formula	case	method	remark	result
reaction Al(N(CH3)2)(EtCp)* → Al(EtCp)* + N(CH3)2* on Al-terminated Ni2Al3(10-11)	-	optB88-vdW//rev-vdW-DF2	the same calculation in rev-vdW-DF2 missed its lab check	E_a from the adsorbed reactant 0.74 eV
reaction Sc(MeCp)3* → Sc(cyclo[C(CH2)CHCHCHCH])(MeCp)2* + H* on Al/Sc-terminated Al3Sc(111) precovered with 3.4 C2H5 per nm²	2.03 nm² cell	optB88-vdW//rev-vdW-DF2	the same calculation in rev-vdW-DF2 missed its lab check on clean surfaces' barriers; the surface itself rearranges; the layer rearranges into a higher form than its reference, and a lower one may exist	E_a from the adsorbed reactant 1.05 eV; ΔE_a,app (covered − clean), with gas-phase reference states 0.46 eV
I loss from SiI2OCH(CH3)2* to give SiIOCH(CH3)2* and I* on Si-terminated C49-TiSi2(021) (a axis shortest, b axis longest)	-	RPBE//rev-vdW-DF2	the saddle is mainly another motion than the bond's breaking	E_a from the adsorbed reactant 0.20 eV
reaction CH3* → CH2* + H* on Si-terminated PtSi(011) (axes b < a < c) precovered with 15.8 Si per nm²	1.58 nm² cell	RPBE//rev-vdW-DF2	the surface itself rearranges; the layer rearranges into a lower form than its reference; the barrier may be too high, as the path starts above the reactants' lowest state; the search may have missed a lower arrangement of the layer	E_a from the adsorbed reactant 2.35 eV
cleavage of SiH3Cl* into SiH3* and Cl* on NiSi(111) with Ni/Si termination and 1.9 preadsorbed EtCp per nm²	1.54 nm² cell	rev-vdW-DF2	this method missed its lab check on clean surfaces' barriers; an adsorbed state may be short-lived	E_a from the adsorbed reactant 0.19 eV
reaction Cu(hfac)(vtms)* → Cu(CF3C(O)CC(CF3)O)(vtms)* + H* on Al/Cu-terminated η2-CuAl(001) (axes b < c < a)	hfac: hexafluoroacetylacetonate, vtms: vinyltrimethylsilane, SiC5H12	rev-vdW-DF2	this method missed its lab check; the barrier may be too low, as DFT didn't follow the whole path; a much lower path may exist; it probably has a faster way to split	E_a from the adsorbed reactant 1.91 eV; E_TS − E(gas-phase reactant) -1.77 eV
reaction Rh(C2H4)2(acac)* → Rh(CH3C(O)CHC(CH2)O)(C2H4)2* + H* on Rh(111) precovered with 7.6 CO per nm²	1.57 nm² cell, acac: acetylacetonate	optB88-vdW//rev-vdW-DF2	the same calculation in rev-vdW-DF2 missed its lab check on clean surfaces' barriers	E_a from the adsorbed reactant 0.70 eV; ΔE_a,app (covered − clean), with gas-phase reference states 0.79 eV
elementary step HCOOH* → COOH* + H* on the Ru(0001) surface precovered by 1.3 chd nm⁻²	1.59 nm² cell, chd: 1,3-cyclohexadiene	optB88-vdW//rev-vdW-DF2	the same calculation in rev-vdW-DF2 missed its lab check on clean surfaces' barriers; the search may have missed a lower arrangement of the layer	E_a from the adsorbed reactant 0.28 eV; reverse activation barrier from the separately adsorbed products 0.99 eV
elementary step Si2Cl6* → SiCl2SiCl3* + Cl* on the Si termination of Mo3Si(110) at 5.9 nm⁻² Br precoverage	1.35 nm² cell	r2SCAN+rVV10//rev-vdW-DF2	the same calculation in rev-vdW-DF2 missed its lab check on clean surfaces' barriers; DFT didn't follow the whole path	E_a from the adsorbed reactant 1.36 eV; E_TS − E(gas-phase reactant) 0.89 eV
reaction Ti(CH3)2Cp2* → Ti(CH2)(CH3)Cp2* + H* on Si/Ti-terminated Ti5Si3(0001)	-	r2SCAN+rVV10//rev-vdW-DF2	the same calculation in rev-vdW-DF2 missed its lab check; run without spin, with rev-vdW-DF2's change with spin added; the program warned about an electronic state; only an estimate, as no saddle converged	E_a from the adsorbed reactant 0.71 eV; E_TS − E(gas-phase reactant) -1.22 eV
reaction CH* → C* + H* on Al-terminated γ-TiAl(110) precovered with 15.3 Al per nm²	1.37 nm² cell	r2SCAN+rVV10//rev-vdW-DF2	the same calculation in rev-vdW-DF2 missed its lab check on clean surfaces' barriers; the slab's lower magnetic state isn't used	E_a from the adsorbed reactant 1.59 eV; reverse activation barrier from the separately adsorbed products 1.89 eV; ΔE_a,app (covered − clean), with gas-phase reference states 0.79 eV
surface reaction Ru(C2H5)F4_ads → Ru(C2H4)F4_ads + H_ads on RuAl(110), Al/Ru termination	-	optB88-vdW//rev-vdW-DF2	the same calculation in rev-vdW-DF2 missed its lab check	E_a from the adsorbed reactant 1.07 eV
the reaction (Cp)* → cyclo[CCHCHCHCH]* + H* on Ni-terminated δ-Ni2Si(100) (axes b < a < c) precovered with 15.3 Si per nm²	1.05 nm² cell	RPBE//rev-vdW-DF2	the surface itself rearranges; the barrier may be too high, as the path starts above the reactants' lowest state	E_a from the adsorbed reactant 1.29 eV
conversion of the ring species cyclo[CCCH2CH2CH(O)CCH2CH]* to cyclo[CCCH2CH2CH(O)CCHCH]* with release of H* onto Ir(100)	-	optB88-vdW//rev-vdW-DF2	the same calculation in rev-vdW-DF2 missed its lab check	E_a from the adsorbed reactant 0.67 eV
the reaction TaBr5* → TaBr4* + Br* on Si-terminated TaSi2(10-12) precovered with 7.9 Cl per nm²	1.53 nm² cell	r2SCAN+rVV10//rev-vdW-DF2	the same calculation in rev-vdW-DF2 missed its lab check on clean surfaces' barriers; the surface itself rearranges; the layer rearranges into a lower form than its reference; counts from the reactant's rearranged layer; the top may be too high, as its layer is in a higher form than the reactant's; may include a further rebuilding of the surface	E_a from the adsorbed reactant 1.27 eV
the reaction Ta(CH3O)4(NH2)* → Ta(CH3O)4* + NH2* on N-terminated ε-TaN(10-11)	-	optB88-vdW//rev-vdW-DF2	the same calculation in rev-vdW-DF2 missed its lab check; a bond is so stretched that an adsorbate may be little more than its pieces	E_a from the adsorbed reactant 0.63 eV
SiH2I2* ⟶ SiH2I* + I* on a 10.1 nm⁻² F-precovered, Si-terminated RhSi(011) surface (MnP type, b < a < c)	1.58 nm² cell	rev-vdW-DF2	this method missed its lab check on clean surfaces' barriers; the surface itself rearranges; the layer rearranges into a lower form than its reference; the layer has a lower arrangement that the search missed; the barrier may be too high, as the path starts above the reactants' lowest state; counts from the reactant's rearranged layer; the top may be too high, as its layer is in a higher form than the reactant's; may include a further rebuilding of the surface	E_a from the adsorbed reactant 3.14 eV
SiCl2F2* → SiCl2F* + F* on Si-terminated ZrSi2(021) (c < a < b)	-	RPBE//rev-vdW-DF2	DFT didn't follow the whole path; the reactant is unbound in this method, so this means little	E_a from the adsorbed reactant 0.92 eV
reaction Al(dmap)(CH3)2* → Al(dmap)(CH3)* + CH3* on Al-terminated θ-CuAl2(001) precovered with 3.3 dmap per nm²	1.83 nm² cell, dmap: 1-dimethylamino-2-propoxide	RPBE//rev-vdW-DF2	the surface itself rearranges; the layer rearranges into a higher form than its reference, and a lower one may exist; the reactant is unbound in this method, so this means little	E_a from the adsorbed reactant 3.52 eV
reaction SiH3CH3* → CH3* + SiH3* on Ru/Si-terminated CsCl-type RuSi(110) precovered with 13.4 O per nm²	0.97 nm² cell	r2SCAN+rVV10//rev-vdW-DF2	the same calculation in rev-vdW-DF2 missed its lab check on clean surfaces' barriers; the surface itself rearranges; the layer rearranges into a lower form than its reference; it may split as it lands; the layer has a lower arrangement that the search missed; counts from the reactant's rearranged layer; the top may be too high, as its layer is in a higher form than the reactant's; may include a further rebuilding of the surface	E_a from the adsorbed reactant 3.90 eV
reaction SiCl4* → SiCl3* + Cl* on Si-terminated IrSi(011) (axes b < a < c) precovered with 2.5 CH2CHCH2 per nm²	1.57 nm² cell	RPBE//rev-vdW-DF2	the barrier may be too high, as the path starts above the reactants' lowest state; the reactant is unbound in this method, so this means little	E_a from the adsorbed reactant 1.78 eV
surface step Al(CH3)ClF* → AlClF* + CH3* on Al-terminated ZrAl3(110) with the D0₂₃ structure	-	RPBE//rev-vdW-DF2	-	E_a from the adsorbed reactant 0.38 eV; E_TS − E(gas-phase reactant) -0.89 eV
the reaction SiHCl3* → SiHCl2* + Cl* on Si-terminated NbSi2(10-12) precovered with 7.8 CH3 per nm²	1.53 nm² cell	RPBE//rev-vdW-DF2	the surface itself rearranges; the barrier may be too high, as the path starts above the reactants' lowest state; the layer rearranges into a higher form than its reference, and a lower one may exist; may include a further rebuilding of the surface; the barrier may be too low, as DFT didn't follow the whole path; the reactant is unbound in this method, so this means little	E_a from the adsorbed reactant 2.95 eV
reaction MeCpH* → (MeCp)* + H* on Si-terminated HfSi(210) (axes b < c < a)	MeCpH: 1-methylcyclopentadiene	rev-vdW-DF2	this method missed its lab check; the saddle is mainly another motion than the bond's breaking	E_a from the adsorbed reactant 0.56 eV; E_TS − E(gas-phase reactant) -0.69 eV